DFT results

crystal	space group	system	method	median speed (heat carriers along the best direction) [km/s]	median lifetime (heat carriers along the best direction) [ps]
CoCrS3	P21/m	at 300 K	r2SCAN	2.5	9.7